{"formula": "Ti₆GaSb", "sg": "Amm2, orthorhombic", "xc": "r2SCAN meta-GGA", "density [g/cm³]": 5.81, "energy above competing phases [meV/atom]": 13, "cohesive energy [eV/atom]": 4.57, "states at Fermi level [per eV per atom]": 0.52}
{"formula": "SrHgSiSe4", "sg": "Ama2", "xc": "HSE06 hybrid DFT", "computed least direct gap [eV]": 2.52}
{"formula": "RbZn₄P₃", "sg": "P4/mmm, tetragonal", "xc": "r2SCAN meta-GGA", "density [g/cm³]": 4.43, "energy above competing phases [meV/atom]": -19, "cohesive energy [eV/atom]": 2.51}
{"formula": "MnCo2Ga8", "sg": "I4/mmm", "xc": "r2SCAN meta-GGA", "bulk modulus [GPa]": 102}
{"formula": "CaGa₂Sb₂", "sg": "R3̄m, rhombohedral", "case": "(101̄4) slab", "xc": "r2SCAN meta-GGA", "work function [eV]": 3.66}
{"formula": "CsAu₃Ga₂", "sg": "Pnma, orthorhombic", "xc": "r2SCAN meta-GGA", "shear modulus [GPa]": 21, "Young's modulus [GPa]": 57}
{"formula": "Na₂AgP", "sg": "P6₃/mmc, hexagonal", "case": "neutral vacancy on the silver sublattice (VAg)", "xc": "r2SCAN meta-GGA", "change of the net moment by a vacancy [μB]": 0.00}
{"formula": "DyEr6S8", "sg": "Fm-3m", "xc": "r2SCAN meta-GGA", "remark": "4f moments left out", "magnetic moment [μB per atom]": 0.00}
{"formula": "VCr", "sg": "Pm3̄m, cubic", "xc": "r2SCAN meta-GGA", "computed band gap [eV]": 0.00}
{"formula": "Cu₃BSe₄", "sg": "I4̄2m, tetragonal", "xc": "r²SCAN+rVV10", "density [g/cm³]": 5.87, "energy above competing phases [meV/atom]": -16, "cohesive energy [eV/atom]": 3.91, "states at Fermi level [per eV per atom]": 0.57}
{"formula": "Ta₂MnFe₃", "sg": "P6₃/mmc, hexagonal", "case": "(0001) slab", "xc": "r2SCAN meta-GGA", "surface energy [J/m²]": 2.76}
{"formula": "ZnSnBi₂", "sg": "I4̄2d, tetragonal", "case": "neutral vacancy on the zinc sublattice (VZn), Zn-rich", "xc": "r2SCAN meta-GGA", "formation energy [eV]": 0.54}
{"formula": "Cu₃BS₄", "sg": "I4̄2m, tetragonal", "case": "(111) slab", "xc": "r2SCAN meta-GGA", "surface energy [J/m²]": 0.56}
{"formula": "Cu₂BeSiSe₄", "sg": "I4̄, tetragonal", "xc": "r2SCAN meta-GGA", "shear modulus [GPa]": 39, "Young's modulus [GPa]": 99}
{"formula": "CaZrNi2As2", "sg": "P-3m1", "case": "(01-11) surface, no spin", "xc": "r²SCAN+rVV10", "surface energy [J/m²]": 1.51}
{"formula": "A15 V₃Ir", "xc": "r²SCAN+rVV10", "magnetic moment [μB per atom]": 0.00}